First-principles data

* BaFe2(PO4)2 in #1, at 600 K: r²SCAN+U lattice thermal conductivity 1.7 W/(m K), isotopically pure lattice thermal conductivity 1.7 W/(m K), lattice thermal conductivity in 100 nm grains 1.6 W/(m K), lattice thermal diffusivity 0.59 mm²/s, isochoric heat capacity 2.94 MJ/(m³ K), heat capacity weighted anharmonic linewidth percent of frequency 5.0
* CaRuO3 in #62, at 600 K: r2SCAN (remark: metallic, and in good metals electrons carry most of the heat; the lattice part leaves out scattering by electrons, so may be too high) lattice thermal conductivity 4.3 W/(m K), isotopically pure lattice thermal conductivity 4.3 W/(m K), lattice thermal conductivity in 100 nm grains 3.5 W/(m K), lattice thermal diffusivity 1.2 mm²/s, isochoric heat capacity 3.44 MJ/(m³ K), heat capacity weighted anharmonic linewidth percent of frequency 3.5
* Ba2CaB6O12 in #167, conduction electrons: HSE06 with spin–orbit coupling Seebeck coefficient at 600 K (doping 1e+18 per cm³) -510 μV/K, Seebeck coefficient at 600 K (doping 1e+19 per cm³) -314 μV/K, Seebeck coefficient at 600 K (doping 1e+20 per cm³) -137 μV/K
* Cu3V2O8 in #14: r2SCAN (remark: without LO-TO splitting) highest zone-center phonon 896 cm⁻¹